When AgAs2 (space group I4/mmm) is calculated with GGA-PBE, the electronic density of states near the Fermi level (within about 0.2 eV) is 0.325 states/eV per atom, the mean Fermi speed is 10.03 10⁵ m/s and the ΔE relative to Pnnm is 93.72 meV/atom.

We ran r2SCANh on Hf2ZrTiO8 (space group Pmm2) (+2% biaxial strain in the (001) plane) and found that its computed band-gap energy is 4.55 eV.

When CdSn2Se2Te (space group C2/c) (C2-type order, 56% pairs of dissimilar atoms) is calculated with rev-vdW-DF2, the electronic density of states near the Fermi level (within about 0.4 eV) is 0.102 states/eV per atom, the shear modulus (VRH average) is 22.13 GPa, the Young's modulus (Voigt–Reuss–Hill average) is 56.31 GPa, the frequency of the highest optical mode at Γ in the computed cell is 147.5 1/cm, the total energy with respect to the Imm2-ordered phase is -5.973 meV/atom and the Poisson's ratio (Hill) is 0.272.

When SnMgGe2N4 (space group Cm) (-1.2% biaxial strain parallel to (001)) is calculated with GGA-PBE (remark: doubtful: the k-points may have missed a band edge, or a crossing of bands), the effective mass of electrons is 0.53 m₀.

When In5NAs4 (space group Cm) is calculated with GGA-PBE, the E_f is -0.09 eV atom⁻¹.

We ran GGA-PBEsol on gallium antimonide (GaSb) (space group R-3m) (P = 2 GPa) and found that its mean atomic volume is 22.2 Å^3/atom.

When Ti2Mo2CN3 (space group Imm2) (sheared by +2.25% between the [001] and [100] axes) is calculated with GGA-PBEsol, the mean nearest-neighbour distance is 2.119 Å, the minimum first-shell distance around N is 2.106 Å and the distance from N to its farthest first-shell neighbor is 2.196 Å.

When Hf2ZrS6 (space group P-3m1) (sheared by +4.5% between the [11-20] and [1-100] axes) is calculated with PBE+D3(BJ), the computed band-gap energy is 0.66 eV.